Calculated properties

Q: What does LDA give for NaGeCl3 [R3c]?
A: The electron band mass is 1.06 m_e.

Task: estimate the r²SCAN result for Al$_{4}$SbBi$_{3}$ [P$\bar{4}$3m, cubic].
Answer: electron band mass 0.03 m_e

Task: estimate the AM05 result for MgIn$_{2}$Se$_{2}$Te$_{2}$ [C2, monoclinic].
Answer: electron band mass 0.15 m_e

Q: What does r2SCAN+SOC give for CsTlTiCl$_{5}$Br [Imm2, orthorhombic] (remark: doubtful)?
A: The electron band mass is 2.57 m_e.

Q: What does HLE17 give for Ba$_{4}$SiGe [R$\bar{3}$m, rhombohedral]?
A: The electron band mass is 0.81 m_e.

Q: What does AM05 give for Ca4AsBiO [I4mm]?
A: The electron band mass is 0.23 m_e.

Q: What does r²SCAN give for CsRbCd2P2 [P4mm]?
A: The electron band mass is 0.26 m_e.

Task: estimate the SG4 result for Ga6AlAsSb6 [Imm2] (remark: doubtful: the gap is so narrow that the bands may be inverted).
Answer: electron band mass 0.02 m_e

Task: estimate the r2SCAN+D3(BJ) result for RaGa$_{2}$Br$_{6}$ [R3, rhombohedral].
Answer: electron band mass 1.30 m_e

Task: estimate the LDA result for CsScSe$_{2}$ [P$\bar{3}$m1, trigonal] (remark: doubtful).
Answer: electron band mass 0.55 m_e

Q: What does r²SCAN give for Cd$_{3}$ZnSTe$_{3}$ [P3m1, trigonal]?
A: The electron band mass is 0.12 m_e.

Task: estimate the PBEsol result for AgMnInS$_{3}$ [P1, triclinic].
Answer: electron band mass 0.20 m_e

Task: estimate the PBEsol result for SrB$_{2}$C$_{2}$ [I4/mcm, tetragonal] (remark: doubtful: the gap is so narrow that the bands may be inverted).
Answer: electron band mass 0.78 m_e

Q: What does SCAN+rVV10 give for Cu$_{2}$ZnCl$_{4}$ [I$\bar{4}$2m, tetragonal]?
A: The electron band mass is 0.34 m_e.

Q: What does r²SCAN give for Rb$_{3}$LuBr$_{5}$Cl [P1, triclinic]?
A: The electron band mass is 0.41 m_e.

Task: estimate the rev-vdW-DF2 result for YSeF [P4/nmm, tetragonal].
Answer: electron band mass 0.39 m_e

Task: estimate the HSE06 result for MnGe4S2Se3 [R3m] (remark: not the ground state).
Answer: electron band mass 0.30 m_e

Q: What does r²SCAN give for AgCuMgSiSe$_{4}$ [I$\bar{4}$, tetragonal]?
A: The electron band mass is 0.16 m_e.

Q: What does LDA give for BeNa2SiSe4 [I-4]?
A: The electron band mass is 0.23 m_e.

Task: estimate the PBEsol result for Zn$_{2}$CdTe$_{3}$ [Cmc2$_{1}$, orthorhombic].
Answer: electron band mass 0.08 m_e

Task: estimate the r²SCAN result for Sr$_{2}$Bi$_{2}$S$_{5}$ [C2/m, monoclinic].
Answer: electron band mass 0.41 m_e

Task: estimate the PBEsol result for LaAlSe2 [Pmn21] (remark: doubtful).
Answer: electron band mass 0.68 m_e

Task: estimate the PBEsol result for Ca$_{2}$YAuO$_{6}$ [Fm$\bar{3}$m, cubic] (remark: doubtful).
Answer: electron band mass 0.46 m_e

Q: What does r2SCAN+D4 give for Al2TeSBr2 [P-1] (remark: doubtful)?
A: The electron band mass is 0.47 m_e.

Q: What does GLLB-SC give for ZnCN$_{2}$ [R$\bar{3}$m, rhombohedral]?
A: The electron band mass is 0.66 m_e.

Q: What does r²SCAN give for Na$_{4}$H$_{4}$TeS$_{3}$ [Cm, monoclinic]?
A: The electron band mass is 0.28 m_e.

Task: estimate the LDA result for Ba$_{2}$Lu$_{2}$O$_{5}$ [P4/mmm, tetragonal].
Answer: electron band mass 0.66 m_e

Q: What does r²SCAN give for Ag$_{2}$PbSnCl$_{6}$ [R3, rhombohedral]?
A: The electron band mass is 1.04 m_e.

Task: estimate the PBEsol result for SnGe$_{2}$SiTe$_{8}$ [P$\bar{4}$, tetragonal].
Answer: electron band mass 0.43 m_e

Q: What does HLE17 give for HgP2 [Pna21]?
A: The electron band mass is 0.25 m_e.

Task: estimate the r2SCAN+rVV10 result for K$_{3}$Cd$_{2}$Cl$_{7}$ [I4/mmm, tetragonal].
Answer: electron band mass 0.45 m_e

Task: estimate the SG4 result for Sr$_{2}$ThLi$_{2}$S$_{5}$ [C2/m, monoclinic].
Answer: electron band mass 0.53 m_e